Computed values

Task: estimate the HSE06 (relaxed in HSE06) result for interstitial H in a-InGaZnO4 cooled at a rate of 3 K ps⁻¹ (averaged across sites) (remark: a learned potential made the glass; probably too shallow; leaves out levels buried in the valence band, so may be too shallow).
Answer: filled Kohn-Sham level of H relative to the conduction band minimum (charge -1) -1.99 eV